formula	space group	case	theory	remark	⁶⁹Ga isotropic hyperfine coupling [MHz]	anisotropic part (A∥ − a_iso)/2 of the ⁶⁹Ga hyperfine interaction [MHz]
alpha-GaN	-	F incorporated on the N sublattice neighboring F incorporated on the N sublattice, charge +1, spin 1/2, about C1 symmetry, nucleus: Ga with 3 N at 1.95 to 1.99 Å, with the most spin	PBEsol on HSE06 geometries	this charge is never the stable one; the isotropic part lacks core polarization	998	42.3
zinc-blende GaAs	F-43m	Mn on Ga's site, charge 0, spin 2, about C3v symmetry, nucleus: Ga with 4 As at 2.43 to 2.46 Å, 4.04 Å from the atom with the most spin, mean of 6 alike	PBEsol on HSE06 geometries	the isotropic part lacks core polarization	22.4	0.91
beta-Ga2O3	-	Ca incorporated on the Ga sublattice neighboring Sn incorporated on the Ga sublattice, charge +1, spin 1/2, on the Ga site with 6 O at a mean 2.00 Å and the Ga site with 6 O at a mean 2.00 Å, about C1 symmetry, nucleus: Ga with 6 O at 1.93 to 2.06 Å, 2.06 Å from the atom with the most spin	DD-PBE0 on HSE06 geometries	the isotropic part lacks core polarization	-44.7	-0.56
cubic GaP	-	S incorporated on the P sublattice neighboring a Ga vacancy, charge -1, spin 1/2, about Cs symmetry, nucleus: Ga with 4 P at 2.33 to 2.38 Å, 2.33 Å from the atom with the most spin, mean of 2 alike	HSE06 hybrid DFT	the isotropic part lacks core polarization	-40.0	1.46